Calculated properties

[SevenNet-0 (machine-learned potential)] VNbTi2O8 (space group Pmmm), under biaxial strain of +2% in the (100) plane: strain energy = 7.334 meV/atom, average in-plane stress (tensile positive) = 5.236 GPa
[rigid-ion Morse (force field)] ordered Ge0.25Si0.75O2 (space group C2/m), under biaxial strain of +1% in the (100) plane: strain energy = 3.149 meV/atom, average in-plane stress (tensile positive) = 5.798 GPa
[revTPSS] InAl5N6 (space group Cm), +2.4% biaxial strain in the (100) plane: strain energy = 13.04 meV/atom, average in-plane stress (tensile positive) = 7.684 GPa
[PET-OMat-S (machine-learned potential)] Ni6FeMn (space group P4/mmm), under biaxial strain of +1% in the (001) plane: strain energy = 1.498 meV/atom, average in-plane stress (tensile positive) = 2.106 GPa